| formula | symmetry | theory | result | measured |
|---|---|---|---|---|
| monoclinic Ta4NbWCN5 | Pm | PET-OMat-S (machine-learned potential) | GH 171.2 GPa; polycrystalline Young's modulus (Hill) 433.2 GPa; highest zone-center phonon frequency of the computed cell 718.5 cm⁻¹; ΔE_mix vs. Pm Ta4Nb2CN5 and Pm Ta4W2CN5 -23.30 meV/atom | - |
| Sn2S3Se | R-3m | DFT (r2SCAN) | GH 28.04 GPa; polycrystalline Young's modulus (Hill) 69.13 GPa; stiffness matrix element C11 82.36 GPa; stiffness matrix element C12 23.43 GPa; stiffness matrix element C13 20.46 GPa; stiffness matrix element C33 94.65 GPa | - |
| monoclinic HfZrCl8 | P2 | optB88-vdW | GH 9.10 GPa; polycrystalline Young's modulus (Hill) 23.09 GPa; highest zone-center phonon frequency of the computed cell 398.6 cm⁻¹; ΔE_mix vs. P2/c HfCl4 and P2/c ZrCl4 -1.994 meV/atom; polycrystalline Poisson's ratio ν (Hill average) 0.268 | - |
| monoclinic Ga4Al2P5N | C2 | PET-OMAD-S+D3(BJ) (machine-learned potential) | GH 48.93 GPa; polycrystalline Young's modulus (Hill) 125.6 GPa; highest zone-center phonon frequency of the computed cell 600.8 cm⁻¹; ΔE_mix vs. I-4m2 Ga2AlN3 and I-4m2 Ga2AlP3 58.76 meV/atom; polycrystalline Poisson's ratio ν (Hill average) 0.283; Vickers hardness (empirical model) 7.388 GPa | - |
| gold | - | EAM (force field) | GH 27.53 GPa; polycrystalline Young's modulus (Hill) 78.29 GPa; stiffness matrix element C11 186.5 GPa; stiffness matrix element C12 157.5 GPa; stiffness matrix element C44 42.20 GPa; polycrystalline Poisson's ratio ν (Hill average) 0.422 | shear modulus 27.6 GPa, Young's modulus 74.5 GPa (fcc), C11 192.3 GPa (fcc, 300 K), C12 164.5 GPa (single crystal), C44 41.95 GPa (fcc, single crystal, 300 K), Poisson's ratio 0.42 (hard drawn) |
| monoclinic Li2GaAlO4 | C2/m | MACE-MPA-0 (machine-learned potential) | GH 91.56 GPa; polycrystalline Young's modulus (Hill) 226.9 GPa | - |
| hexagonal TiMoN2 | P-6 | PET-OMat-S (machine-learned potential) | GH 134.3 GPa; polycrystalline Young's modulus (Hill) 348.0 GPa; stiffness matrix element C11 436.3 GPa; stiffness matrix element C12 224.1 GPa; stiffness matrix element C13 164.8 GPa; stiffness matrix element C33 580.7 GPa | - |
| Si4SnGe3 | P-43m | GFN1-xTB (tight binding) | GH 34.08 GPa; polycrystalline Young's modulus (Hill) 89.02 GPa; ΔE_mix vs. F-43m SiSn and F-43m SiGe -83.08 meV/atom; polycrystalline Poisson's ratio ν (Hill average) 0.306; Vickers hardness (empirical model) 5.146 GPa; longitudinal wave speed cL in a polycrystal 5.601 km s⁻¹ | - |
| monoclinic Sc2AlIn3N6 | Cm | DFT (r2SCAN) | GH 57.24 GPa; polycrystalline Young's modulus (Hill) 152.6 GPa; highest zone-center phonon frequency of the computed cell 642.9 cm⁻¹; ΔE_mix vs. R3m ScInN2 and R3m AlInN2 -0.250 meV/atom; polycrystalline Poisson's ratio ν (Hill average) 0.333; longitudinal wave speed cL in a polycrystal 6.569 km s⁻¹ | - |
| trigonal Ge7C | P-3m1 | PET-OMat-S (machine-learned potential) | GH 43.07 GPa; polycrystalline Young's modulus (Hill) 106.1 GPa; stiffness matrix element C11 120.8 GPa; stiffness matrix element C12 45.12 GPa; stiffness matrix element C13 25.07 GPa; stiffness matrix element C33 163.0 GPa | - |
| Ta3Nb3As2P4 | Cm | MACE-MPA-0 (machine-learned potential) | GH 117.4 GPa; polycrystalline Young's modulus (Hill) 296.3 GPa; highest zone-center phonon frequency of the computed cell 334.2 cm⁻¹; ΔE_mix vs. Cm Nb3AsP2 and Cm Ta3AsP2 3.855 meV/atom; polycrystalline Poisson's ratio ν (Hill average) 0.262; longitudinal wave speed cL in a polycrystal 6.229 km s⁻¹ | - |
| rhombohedral zinc silicon nitride | R3m | SevenNet-l3i5 (machine-learned potential) | GH 83.87 GPa; polycrystalline Young's modulus (Hill) 218.5 GPa; stiffness matrix element C11 326.7 GPa; stiffness matrix element C12 130.5 GPa; stiffness matrix element C13 97.71 GPa; stiffness matrix element C33 356.2 GPa | - |
| tetragonal Ta2NbC2Si | I4mm | PET-OMat-S (machine-learned potential) | GH 84.16 GPa; polycrystalline Young's modulus (Hill) 220.8 GPa; stiffness matrix element C11 346.2 GPa; stiffness matrix element C12 189.4 GPa; stiffness matrix element C13 111.4 GPa; stiffness matrix element C33 276.4 GPa | - |
| tetragonal HfZrSiGeO8 | I-4 | MACE-MPA-0+D3(BJ) (machine-learned potential) | GH 95.64 GPa; polycrystalline Young's modulus (Hill) 251.6 GPa; stiffness matrix element C11 400.7 GPa; stiffness matrix element C12 170.5 GPa; stiffness matrix element C13 149.3 GPa; stiffness matrix element C33 322.1 GPa | - |
| YScAl3N5 | Cm | PET-OMat-S (machine-learned potential) | GH 116.9 GPa; polycrystalline Young's modulus (Hill) 289.0 GPa; highest zone-center phonon frequency of the computed cell 708.0 cm⁻¹; ΔE_mix vs. C2/m YSc4N5 and C2/m YAl4N5 44.77 meV/atom | - |
| tetragonal Li4BaP2 | I41/amd | PET-MAD-S 1.6 (machine-learned potential) | GH 12.33 GPa; polycrystalline Young's modulus (Hill) 32.42 GPa; stiffness matrix element C11 69.41 GPa; stiffness matrix element C12 2.56 GPa; stiffness matrix element C13 12.01 GPa; stiffness matrix element C33 71.94 GPa | - |
| Ge4TeSe3 | R3m | DFT (LDA) | GH 33.06 GPa; polycrystalline Young's modulus (Hill) 81.16 GPa; stiffness matrix element C11 115.0 GPa; stiffness matrix element C12 27.77 GPa; stiffness matrix element C13 31.37 GPa; stiffness matrix element C33 57.65 GPa | - |
| orthorhombic Fe2CoNi | Cmcm | PET-OMat-S (machine-learned potential) | GH 60.49 GPa; polycrystalline Young's modulus (Hill) 163.1 GPa; polycrystalline Poisson's ratio ν (Hill average) 0.348; longitudinal wave speed cL in a polycrystal 5.589 km s⁻¹; isotropic aggregate VS 2.696 km s⁻¹; Debye temperature derived from elastic moduli 400.4 K | - |
| Lu2TaAsO8 | Cm | MACE-MPA-0 (machine-learned potential) | GH 78.38 GPa; polycrystalline Young's modulus (Hill) 201.3 GPa; highest zone-center phonon frequency of the computed cell 832.2 cm⁻¹; polycrystalline Poisson's ratio ν (Hill average) 0.284; longitudinal wave speed cL in a polycrystal 5.572 km s⁻¹; isotropic aggregate VS 3.059 km s⁻¹ | - |
| cubic PtInGa | F-43m | PET-OMat-S (machine-learned potential) | GH 21.41 GPa; polycrystalline Young's modulus (Hill) 59.26 GPa; stiffness matrix element C11 114.0 GPa; stiffness matrix element C12 70.65 GPa; stiffness matrix element C44 21.23 GPa; polycrystalline Poisson's ratio ν (Hill average) 0.384 | - |
| ScTaGaAl | Pmm2 | MACE-MPA-0 (machine-learned potential) | GH 63.47 GPa; polycrystalline Young's modulus (Hill) 162.1 GPa; polycrystalline Poisson's ratio ν (Hill average) 0.277; longitudinal wave speed cL in a polycrystal 5.151 km s⁻¹; isotropic aggregate VS 2.861 km s⁻¹; Debye temperature derived from elastic moduli 367.0 K | - |
| rhombohedral IrCo6 | R-3 | PET-OMat-S (machine-learned potential) | GH 93.13 GPa; polycrystalline Young's modulus (Hill) 234.2 GPa; stiffness matrix element C11 316.1 GPa; stiffness matrix element C12 96.80 GPa; stiffness matrix element C13 68.81 GPa; stiffness matrix element C33 346.6 GPa | - |
| Au2In2SnSb | Amm2 | MACE-MPA-0 (machine-learned potential) | GH 9.27 GPa; polycrystalline Young's modulus (Hill) 26.46 GPa; highest zone-center phonon frequency of the computed cell 128.5 cm⁻¹; ΔE_mix vs. Amm2 AuInSn and Amm2 AuInSb -5.550 meV/atom; polycrystalline Poisson's ratio ν (Hill average) 0.427; longitudinal wave speed cL in a polycrystal 2.804 km s⁻¹ | - |
| GaAlAsP | I212121 | SevenNet-l3i5 (machine-learned potential) | GH 34.97 GPa; polycrystalline Young's modulus (Hill) 90.42 GPa; ΔE_mix vs. P-4m2 GaAlAs2 and P-4m2 GaAlP2 -2.718 meV/atom; polycrystalline Poisson's ratio ν (Hill average) 0.293; Vickers hardness (empirical model) 5.281 GPa; longitudinal wave speed cL in a polycrystal 5.601 km s⁻¹ | - |